Within PET-OMAD-S (machine-learned potential), Ru₂MgGe₂(100) (I4/mmm, no. 139) (6.3-Å-thick slab) is found to have a surface energy per unit area of 1.82 J m-2.
A thin (010)-oriented layer of Rh₂Ti (~8 Å thick, outermost Rh replaced by Co) was studied in r²SCAN (remark: doubtful), where its E_vac − EF equals 4.21 eV.
Ge_{Si} in delta-Al₃FeSi₂ (Pbcn, no. 60) (substitution level 1/8) was studied in MACE-MPA-0 (machine-learned potential), where its substitution energy E_sub equals 0.18 eV.
Within SG4, BiCd₇Se₈ (Cm, no. 8) (close dopant pair) (remark: doubtful: it includes the strain energy of another functional's geometry) is found to have a pair binding energy (negative = bound) of -0.562 eV.
Si₂CGe(100) (Fmm2, no. 42) (5.2-Å-thick slab) was studied in TM, where its conduction band minimum below the vacuum level equals 4.78 eV.
Au₄K₂AsPSe₈ (P222, no. 16) was studied in LDA (remark: doubtful: it includes the strain energy of another functional's geometry), where its mixing enthalpy with respect to I222 KAu₂PSe₄ and I222 KAu₂AsSe₄ equals 0.207 meV per atom.
Within MACE-MPA-0 (machine-learned potential), Ag₂La₄O (I4/mmm, no. 139) is found to have a minimum optical phonon frequency ω_min at the Γ point (imaginary modes negative) of 39.25 1/cm.
Within GGA-PBEsol, V_{Al}⁰ in Al₂AuTi (P4/mmm, no. 123) (32-atom simulation cell) is found to have a density of electronic states g(E) within roughly 0.4 eV on either side of the Fermi level of 0.544 states/eV per atom.
In5Al2N3As4 (R3m) was studied in SG4, where its density of electronic states g(E) within roughly 0.4 eV on either side of the Fermi level equals 0.086 states/eV per atom.
SnIn₃Au₄Sb₄ (Cm, no. 8) was studied in GGA-PBEsol, where its density of electronic states g(E) within roughly 0.4 eV on either side of the Fermi level equals 0.359 states/eV per atom.
Within rVV10, the (110) surface of InSn (I41/amd) (8.6 Å film) (remark: doubtful: it includes the strain energy of another functional's geometry) is found to have a surface energy per unit area of 0.58 J m-2.
A neutral Se vacancy (next to 1 Mo and 2 V) in Mo3VS6Se2 (Pm) (24-atom cell) was studied in TPSS (remark: doubtful: the average over energy may be far from the value at the Fermi level itself, and can even change the other way), where its density of electronic states g(E) within roughly 0.4 eV on either side of the Fermi level equals 0.226 states/eV per atom.
Al substituting for Ga (site 1 of 6) in InGa6P7 (R3m) (1 in 18) was studied in LDA (remark: doubtful: it includes the strain energy of another functional's geometry), where its substitution energy E_sub equals -0.45 eV.
V_{O}⁰ (site 2 of 3) in Zn₆MgO₇ (R3, no. 146) (vs. pure elements, 28 atoms/cell) was studied in LDA (remark: doubtful: it includes the strain energy of another functional's geometry), where its energy of formation equals 4.65 eV.
As_{Te} (site 1 of 5) in Cd₅MgSeTe₅ (Pm, no. 6) (substitution level 1/10) was studied in r²SCAN, where its unit-cell edge length a equals 7.822 Å, its b equals 4.541 Å, its lattice parameter c equals 11.20 Å, its ⟨dNN⟩ (dopant site, 4-fold coordination) equals 2.606 Å and its ΔV_atom/V_atom equals -1.980 %.
Experiment gives bulk Ag2GeTe3 (phase not stated) a band gap of 0.25 eV (thermal gap, transport). Within r²SCAN, Ag₂GeTe₃(010) (Cc, no. 9) (20.0-Å-thick slab) is found to have a theoretical energy band gap of 0.34 eV.
Within r2SCAN+D3(BJ), Zn₃Cd₂MgO₆ (P31m, no. 157) is found to have a reciprocal of the direction-averaged inverse hole effective mass of 0.613 m_0.
Within r2SCAN+SOC, Ga_{Au} (14-fold site) in Au₄ScCa₃ (P4/mmm, no. 123) (substitution level 1/16) (remark: doubtful) is found to have a density of electronic states g(E) within roughly 0.4 eV on either side of the Fermi level of 0.505 states/eV per atom.
Within LDA, Pt₂RbS₃ (R3̄m, no. 166) (remark: doubtful: it includes the strain energy of another functional's geometry) is found to have a formation energy per atom of -0.78 eV/atom.
I substituting for Se (3-fold site) in CuBSe2 (C2/m) (1 in 16) was studied in HSE (remark: doubtful: it includes the strain energy of another functional's geometry), where its substitution energy E_sub equals 0.23 eV.
Within PET-MAD-S 1.6 (machine-learned potential), GaRu₄Nb₃ (R3̄m, no. 166) is found to have a VRH shear modulus G of 66.43 GPa, a Young's modulus (Voigt–Reuss–Hill average) of 178.8 GPa, an elastic stiffness c11 of 279.5 GPa, an elastic stiffness c12 of 141.2 GPa, an elastic stiffness c13 of 147.7 GPa and an elastic stiffness c33 of 306.5 GPa.
Within GGA-PBEsol, Fe₃W₂Si(101̄0) (P6₃/mmc, no. 194) (12.2-Å-thick slab) is found to have a magnetic moment of 0.75 Bohr magnetons per atom.
As_{Ge} (site 1 of 3) in AlNi₃La₂Ge₄ (C222, no. 21) (substitution level 1/12) was studied in MACE-MPA-0 (machine-learned potential), where its substitution energy E_sub equals -0.24 eV.
Within GGA-PBEsol, RuMnCrAs (F4̄3m, no. 216) (remark: doubtful) is found to have a volume per atom of 12.6 A^3/atom.